Q: What does r2SCAN+rVV10 give for one In adatom on freestanding intact graphene with the in-plane lattice expanded by 2% biaxially (landing site, 72 atoms in the sheet supercell)?
A: The Φ (atom side) is 3.28 eV.

Task: estimate the RPBE//r2SCAN+rVV10 result for iridium (100) surface, bare before adsorption, with 10.2 × 10¹⁴ Cl atoms/cm² adsorbed (in-plane supercell area: 1.18 nm2) (remark: r2SCAN+rVV10 missed its lab check on level shifts).
Answer: electronic work function 5.47 eV and ΔWF vs. unmodified surface 0.07 eV

Q: What does RPBE//r2SCAN+rVV10 give for H/NbN(100) with 7.7 H atoms nm⁻² adsorbed on the originally clean surface (in-plane supercell area: 0.78 nm2) (remark: a rebuilt layer, which a real surface needn't reach)?
A: The electronic work function is 2.85 eV and the ΔWF vs. unmodified surface is -0.15 eV.

Q: What does PBEsol on rescaled r2SCAN geometries give for a freestanding 0.59-nm-thick (001)-oriented thin film of TaAs (I41md) (non-symmetric slab, 4 layers of atoms, tantalum-terminated upper face decorated with ordered fluorine adatoms at an areal density of 8.4 nm⁻²) (remark: this method missed its lab check on elements' work functions)?
A: The average work function of the top and bottom surfaces is 5.45 eV.